Computed values

DFT-r2SCAN gives cobalt-site iron in BaCo2P4 in I4/mmm (1-in-8 replacement) a lattice constant a of 6.603 Å, a lattice constant c of 5.505 Å, a mean distance from the doped site to its 4 nearest neighbours of 2.155 Å and a change in volume per atom of 0.079 %.